Ba2AgLiBr6 (P21/c) by r2SCAN+rVV10 shifted to the HSE06 gap -> photon energy at which the direct absorption coefficient reaches 1 μm⁻¹ 5.24 eV, calculated optical absorption onset relative to Eg 0.77 eV, photon energy at which the direct absorption coefficient reaches 10 μm⁻¹ 5.62 eV, direct optical absorption coefficient α at λ = 589 nm 0.00 per μm, photovoltaic efficiency limit of a 0.5 μm film from direct optical transitions 0.0 %
RbNa2NiO2 (I4/mmm) by r2SCAN shifted to the HSE06 gap -> photon energy at which the direct absorption coefficient reaches 1 μm⁻¹ 3.02 eV, calculated optical absorption onset relative to Eg 0.00 eV, photon energy at which the direct absorption coefficient reaches 10 μm⁻¹ 3.11 eV, direct optical absorption coefficient α at λ = 589 nm 0.00 per μm, photovoltaic efficiency limit of a 0.5 μm film from direct optical transitions 2.2 %
TcHg2F6 (P-1) by r2SCAN shifted to the HSE06 gap -> photon energy at which the direct absorption coefficient reaches 1 μm⁻¹ 3.23 eV, calculated optical absorption onset relative to Eg 0.34 eV, photon energy at which the direct absorption coefficient reaches 10 μm⁻¹ 3.93 eV, direct optical absorption coefficient α at λ = 589 nm 0.00 per μm, photovoltaic efficiency limit of a 0.5 μm film from direct optical transitions 2.3 %
PdCs3Cl5 (P4/mbm) by r2SCAN+rVV10 shifted to the HSE06 gap -> photon energy at which the direct absorption coefficient reaches 1 μm⁻¹ 3.51 eV, calculated optical absorption onset relative to Eg 0.04 eV, photon energy at which the direct absorption coefficient reaches 10 μm⁻¹ 4.69 eV, direct optical absorption coefficient α at λ = 589 nm 0.00 per μm, photovoltaic efficiency limit of a 0.5 μm film from direct optical transitions 0.8 %